## platinum bromide (PtBr₂) in Pnnm
r2SCAN meta-GGA results
field gradient Vzz at Br: -45.20 10²¹ V/m²
asymmetry η of the gradient at Br: 0.31
quadrupole resonance frequency of ⁷⁹Br: 171.4 MHz
quadrupole coupling of ⁷⁹Br: 337.4 MHz

## TlC₂O₂ in C2/m
r2SCAN meta-GGA results
volume: 16 Å³/atom

## ZnGaSnP3 in C2221
HSE06 hybrid DFT results
calculated least direct gap: 1.89 eV
density: 4.37 g/cm³
energy above competing phases: 6 meV/atom

## rock-salt LiCl
HSE06 hybrid DFT results
net magnetic moment: 0.0 μB/atom

## lithium bismuth telluride (LiBiTe₂) in R-3m
rev-vdW-DF2 results
formation energy: -0.5 eV/atom

## cesium lead fluoride (Cs₂PbF₆) in Fm-3m
r2SCAN meta-GGA results
net magnetic moment: 0.0 μB/atom

## intermetallic Li₃Pd₂Bi₂ in R3m
r2SCAN meta-GGA results
net magnetic moment: 0.0 μB/atom

## iridium platinum boride (IrPt₂B₃) in P6₃/mmc
time-dependent LDA results
main peak of electron energy loss by TDDFT: 29.1 eV

## potassium indium tungsten oxide (KInW₂O₈) in P-3m1
HSE06 hybrid DFT results
calculated least direct gap: 6.33 eV

## intermetallic LiPt₂Zn in Fm-3m
r2SCAN meta-GGA results
phonon-limited resistivity at 300 K along the best direction in r2SCAN: 4.23 μΩ cm
ratio of the highest to the lowest resistivity by direction in r2SCAN: 1
phonon-limited resistivity at 77 K by Ziman's formula: 0.82 μΩ cm
rise of the phonon-limited resistivity with temperature at 300 K in r2SCAN: 0.358 % per K
Drude lifetime of the electrons at 300 K in r2SCAN: 24.1 fs
plasma energy in r2SCAN: 6.94 eV

## intermetallic Sr₂Mg₂Au in Immm
GGA-PBEsol results
calculated band gap: 0.0 eV

## Hf₂GeTe₂ in R3m
r2SCAN+rVV10 results
net magnetic moment: 0.0 μB/atom